DFT results

r2SCAN gives monoclinic W₂Ta₂SeTe₇ (No. 6) a N(E) within ~0.4 eV of E_F of 0.429 states/eV per atom.
LDA gives trigonal SnPd₄Te₅Se₅ (No. 156) (-1.5% axial strain in the [1-100] direction) a N(E) within ~0.4 eV of E_F of 0.492 states/eV per atom.
GFN1-xTB (tight binding) predicts that W4GaS8 (F-43m) (remark: doubtful: the average over energy may be far from the value at the Fermi level itself, and can even change the other way) has a N(E) within ~0.4 eV of E_F of 0.393 states/eV per atom.
PBEsol predicts that monoclinic HfNbN₂ (No. 8) ((001)-plane biaxial strain: +2%) has a N(E) within ~0.4 eV of E_F of 0.356 states/eV per atom, an elastic strain energy of 16.38 meV atom⁻¹ and an average in-plane stress (tensile positive) of 11.78 GPa.
r²SCAN+rVV10 predicts that WZrS2Te2 (Pm) has a N(E) within ~0.4 eV of E_F of 0.284 states/eV per atom.
revTPSS predicts that WAl12 (Im-3) has a N(E) within ~0.4 eV of E_F of 0.312 states/eV per atom.
PW91 predicts that orthorhombic ZrTaC₂ (No. 74) has a N(E) within ~0.4 eV of E_F of 0.277 states/eV per atom and a ΔE relative to the R-3m configuration of 20.42 meV atom⁻¹.
PBEsol gives hexagonal Ta₄AlC₃ (No. 194) ((0001)-plane biaxial strain: +1.2%) a N(E) within ~0.4 eV of E_F of 0.293 states/eV per atom, an elastic strain energy of 5.616 meV atom⁻¹ and an average in-plane stress (tensile positive) of 6.030 GPa.
PBE predicts that hexagonal Ni₇Si₄ (No. 187) has a N(E) within ~0.4 eV of E_F of 0.502 states/eV per atom.
PBE predicts that monoclinic NbCr₃O₈ (No. 6) has a N(E) within ~0.4 eV of E_F of 0.308 states/eV per atom, a spin polarization around the Fermi energy of 99.85 % and a largest local magnetic moment (spin contribution) of 2.052 μB.
PBEsol+D3(BJ)-ATM predicts that hexagonal Mo₃ReS₈ (No. 187) has a N(E) within ~0.4 eV of E_F of 0.243 states/eV per atom and a largest local magnetic moment (spin contribution) of 0.000 μB.
PBEsol predicts that CrVO4-type iron(III) phosphate ((001)-plane biaxial strain: +2%) (remark: doubtful: the average over energy may be far from the value at the Fermi level itself, and can even change the other way) has a N(E) within ~0.4 eV of E_F of 0.240 states/eV per atom and a spin polarization around the Fermi energy of -11.54 %.
r2SCAN gives cubic Ta₄AlTe₄Se₄ (No. 216) (remark: doubtful: the average over energy may be far from the value at the Fermi level itself, and can even change the other way) a N(E) within ~0.4 eV of E_F of 0.589 states/eV per atom.
PBEsol predicts that Sc3B5As8 (Pm) has a N(E) within ~0.4 eV of E_F of 0.273 states/eV per atom.
GFN1-xTB (tight binding) predicts that orthorhombic GaB₇N₄As₄ (No. 25) has a N(E) within ~0.4 eV of E_F of 0.056 states/eV per atom.
PBEsol gives orthorhombic Ti₈CN₇ (No. 65) ((001)-plane biaxial strain: +2%) a N(E) within ~0.4 eV of E_F of 0.407 states/eV per atom.